Simulation summary

crystal & space group & system & functional & remark & ionization potential (IP) [eV] \\
\hline
In$_4$CdAs$_4$Se(11-20) surface & R3m & film thickness 8.6 Å & HSE06 & - & 5.43 \\
Mg2Ga2S5 & P-3m1 & sheet, 2 layers & LDA & - & 5.59 \\
Sn$_3$MgO$_4$ & I4mm & 2D slab, 1 ML & LDA & doubtful & 3.66 \\
InGaAl3Sb5 & R3m & (11-20) surface, 4.4 Å film & r2SCAN & - & 5.24 \\
HgCs$_2$Br(001) surface & Cmcm & film thickness 5.2 Å & r2SCAN+SOC & - & 1.82 \\
ScYRb$_2$S$_4$ & - & (11-20) slab, ~8 Å thick, outermost Rb replaced by Cs & r2SCAN & - & 4.37 \\
Ga5PAs2Sb2 & I-4m2 & (100) surface, 8.2 Å film & r2SCAN & - & 4.85 \\
Zn$_2$Hg$_3$Te$_5$(010) surface & Imm2 & film thickness 11.2 Å & MS-B86bl & - & 4.91 \\
SnSSe & P63mc & sheet, 2 layers & LAK & doubtful & 6.81 \\
VK$_2$Br$_6$(110) surface & C2/m & film thickness 11.7 Å & vdW-DF2 & - & 5.94 \\
SnPb$_4$S$_3$Se$_2$(010) surface & Cm & film thickness 8.4 Å & PBEsol & - & 4.50 \\
H$_2$P$_2$ZrO$_6$ & P-3 & 2D slab, 1 ML & r2SCAN & - & 7.18 \\